Simulation summary

With r2SCAN+rVV10, we obtain for tricarbonyl(2,3-dimethylbutadiene)ruthenium adsorbed on bare Mo(110) (1.12 nm² cell) a minimum interatomic distance between Ru of the adsorbed molecule and Mo of the substrate surface of 2.74 angstrom.